Ga₂Mg₅Sn₂ (space group No. 64); r2SCAN; ρλ product along the least favorable axis: 29.8 ×10⁻¹⁶ Ω m²
Y3CrAl3Sn2 (space group P-62m); r2SCAN; ρλ product along the least favorable axis: 41.2 ×10⁻¹⁶ Ω m²
Hf2Ru5ZnB2 (space group P4/mbm); r2SCAN; ρλ product along the least favorable axis: 17.5 ×10⁻¹⁶ Ω m²
ScCo2Ga (space group P4/mmm); r2SCAN; ρλ product along the least favorable axis: 287 ×10⁻¹⁶ Ω m²